First-principles data

CH3C(O)2CHC(CH3)O* dissociation into CH3C(CH)O* and CH3C(O)O* on Ru(0001) | rev-vdW-DF2 | TS bond distance of the cleaving C–C bond 1.94 Å | magnitude of the imaginary frequency at the transition state in the rigid-slab approximation 452 cm-1 | net atomic Bader charges summed over the adsorbate in the transition state -1.20 e | change in forward activation energy on including zero-point energy -0.01 eV
CHC* dissociation into CH* and C* on Rh(211) | rev-vdW-DF2 | TS bond distance of the cleaving C–C bond 1.91 Å | magnitude of the imaginary frequency at the transition state in the rigid-slab approximation 592 cm-1 | net atomic Bader charges summed over the adsorbate in the transition state -0.65 e | change in forward activation energy on including zero-point energy -0.07 eV